Computed values

Formula, Case, Functional, Remark, Result
bare (110) face of tungsten, "reaction C3H4F3S* → C3H3F3 + SH* at a full inhibitor layer of CF3C2H4SH (bound by CF3C2H4SH → C3H4SF3* + ½ H2; 6.1 per nm²), slab cell with a surface area of 1.48 nm²", optB88-vdW//r2SCAN+rVV10, "r2SCAN+rVV10 missed its lab check on layers' densities and losses; a lower path may exist; from a constrained structure, not a true saddle; the products lie above the transition state; the saddle may be that of another motion", energy barrier 1.21 eV
bare (0001) face of ruthenium, "reaction MoO2(acac)2 → MoO(acac)2* + O* (MoO2(acac)2 = bis(acetylacetonato)dioxomolybdenum), 1.57 nm² slab cell, gas phase at 10 Pa", transition-state theory on rev-vdW-DF2//r2SCAN+rVV10, "this method missed its lab check on sticking probabilities; a bond of the adsorbed molecule is much longer than in the gas; an unconfirmed saddle; other bonds change too; the product can fall back, so it assumes a further step that takes 1 s; with estimated vibrations", "log10 of the net rate per site in s⁻¹ at 150 °C, ignoring competing reactions 1.6; log10 of the net rate per site in s⁻¹ at 250 °C, ignoring competing reactions 1.3; log10 of the net rate per site in s⁻¹ at 350 °C, ignoring competing reactions 1.1; log10 of the net rate per site in s⁻¹ at 450 °C, ignoring competing reactions 1.0"
"amorphous MoO3 with 4.1 OH per nm² (a model of molybdenum's native oxide), carrying the product of Mo(MeCp)(CO)2(NO) → Mo(MeCp)(CO)(NO)* + CO", "reaction Mo(MeCp)(CO)(NO)* + H2 → MoH(CO)(NO)* + MeCpH, slab cell with a surface area of 1.46 nm²", HSE06-D3(BJ)//r2SCAN+rVV10, not checked against measurements; its electronic state is in doubt; one patch of a glass that a learned potential made; the precursor's own reaction is doubtful, energy change of reaction from isolated reactants to adsorbed products 0.25 eV; overall energy change of reaction from isolated reactants to isolated products 1.40 eV; desorption energy E_des of the gas-phase product 1.16 eV
clean a-HfO2 surface, "reaction Ru(EtCp)2 → Ru(EtCp)* + EtCp* (Ru(EtCp)2 = bis(ethylcyclopentadienyl)ruthenium), 1.19 nm² slab cell, gas phase at 10 Pa", transition-state theory on optB88-vdW//r2SCAN+rVV10, r2SCAN+rVV10 missed its lab check on sticking probabilities; a lower path may exist; crowded by its periodic images; one patch of a glass that a learned potential made, "Arrhenius activation energy referenced to the adsorbed state at 250 °C 2.31 eV; log10 of the rate constant from the adsorbed state in s⁻¹ at 250 °C -9.1; log10 of the forward rate per site in s⁻¹ at 250 °C, ignoring the reverse reaction -9.4"
"rutile SnO2(110), hydroxylated (terminal OH: 4.7 nm⁻², bridging OH: 4.7 nm⁻²)", "reaction O-[C3H9Si]* + HfCl4 → O-HfCl3* + [C3H9Si]Cl at a full inhibitor layer of (dimethylamino)trimethylsilane (bound by SiMe3(NMe2) + H* → SiC3H9* + C2H7N; 2.3 per nm²), slab cell with a surface area of 1.29 nm²", r2SCAN+rVV10, not checked against measurements; sensitive to the slab's thickness; the top may be a constrained point on the way into the layer, TS energy relative to separated reactants 0.95 eV
clean (100) surface of TiN, "bis(cyclopentadienyl)nickel adsorbed on a full inhibitor layer of aniline (bound by aniline → C6H6N* + ½ H2; 4.5 per nm²), less one molecule per cell,, 1.78 nm² slab cell, gas phase at 10 Pa", transition-state theory on optB88-vdW//r2SCAN+rVV10, not checked against measurements; with estimated vibrations, "common logarithm of the fraction of sites occupied by the intact molecule at equilibrium at 250 °C, disregarding reactions -5.4"
"disordered RuO2 layer on Ru(0001), with 3.8 OH per nm² (a model of ruthenium's native oxide), carrying the product of O-H* + MoO2Br2 → O-MoO2Br* + HBr", "H2 adsorbed, slab cell with a surface area of 1.57 nm²", r2SCAN+rVV10, one patch of a glass that a learned potential made, closest H···H contact between the adsorbed molecule and the surface 2.07 angstrom; net charge of the adsorbed molecule by Bader charge analysis 0.01 e
a-SiO2 with an OH site density of 4.1 sites/nm², "reaction O-H* + Ru(EtCp)2 → O-Ru(EtCp)* + EtCpH (Ru(EtCp)2 = bis(ethylcyclopentadienyl)ruthenium) at a full inhibitor layer of (dimethylamino)dimethyl(octyl)silane (bound by SiMe2(nOct)(NMe2) + H* → SiC10H23* + C2H7N; 2.8 per nm²), less one molecule per cell,, 1.45 nm² slab cell, gas phase at 10 Pa", transition-state theory on ωB97M-V//r2SCAN+rVV10, not checked against measurements; one patch of a glass that a learned potential made; the reference layer relaxed to a lower form; the separated products may be too high; the slab has a lower form; with estimated vibrations, "Ea for desorption of the gaseous product (Arrhenius, 250 °C) 0.95 eV; 250 °C desorption rate constant of the gaseous product, as log10(k/s⁻¹) 11.4"